Q: What does HSE06 give for interstitial H (Hᵢ) diffusion in AlAs (q=-1)?
A: The migration barrier for 3D percolation is 1.30 eV.

Task: estimate the r²SCAN result for interstitial Cu (Cuᵢ) diffusion in Ge (q=+1) (remark: The lowest form's or the saddle's largest moves, in the smaller cell and then in HSE06, add up to over 0.8 Å, so HSE06's value is less sure).
Answer: migration energy Em for 3D transport 0.07 eV

Task: estimate the r²SCAN result for interstitial Ge (Geᵢ) diffusion in tetragonal SrTiO₃ (q=+4).
Answer: migration barrier for 3D percolation 0.86 eV

Q: What does HSE06 give for interstitial Au (Auᵢ) diffusion in zincblende BAs (q=+1)?
A: The migration barrier for 3D percolation is 0.74 eV.

Task: estimate the RPA+ on r²SCAN's orbitals result for interstitial Mn (Mnᵢ) diffusion in β-Ga₂O₃ (q=+3, unpaired electrons: 4) (remark: this method missed its lab check).
Answer: migration energy barrier in the [0 1 0] direction 0.60 eV

Q: What does HSE06 give for vacancy-mediated Li self-diffusion in LiF (q=-1)?
A: The hopping barrier ΔEm for the shortest site-to-site jump (2.82 Å) is 0.64 eV.

Task: estimate the r²SCAN result for interstitial H (Hᵢ) diffusion in hcp Co (remark: In r2SCAN this host's supercell distorts by itself, as its close-packed layers shift by about 0.02 Å into pairs, which gains about 0.3 eV).
Answer: migration barrier for 3D percolation 0.57 eV

Task: estimate the HSE06 result for interstitial Ca (Caᵢ) diffusion in ZnO (q=+2) (remark: In r2SCAN a form with the displaced host atom further from the guest, or the host further rearranged, lies up to 0.3 eV below the lowest compact form).
Answer: migration barrier in the (0 0 1) plane 0.48 eV